DFT results

Task: estimate the EAM (force field) result for Co3Ni8 in C2/m.
Answer: K0 180 GPa